Computed values

| Crystal | System | Functional | Remark | Result |
|---|---|---|---|---|
| reaction H2O2 + SiHF2(OH) → H2O + SiF2(OH)2 in aqueous solution | 1 molar in pure water, molecules treated as undissociated, explicit solvent omitted | LC-ωPBE-D3(BJ)/SMD//B3LYP-D4 | checked against only a few measurements | ΔG_rxn at 25 °C -444.1 kJ mol⁻¹ |
| a-SiO2 surface at a coverage of 4.1 OH/nm² | band of the C-H stretch of CH3 bonded to N (2 modes per cell) at the reacting site before the step O-H* + O-SiMe2(NMe2)* → (O)2SiMe2* + HNMe2 (earlier: SiMe2(NMe2)2 binds at O-H and loses NMe2 as HNMe2), 1.5 nm² surface cell | r²SCAN+rVV10 | one small patch, and a learned potential made the glass | average length of the stretching bonds 1.095 Å; Cartesian interatomic force constant along the bond 29.2 eV/Å² |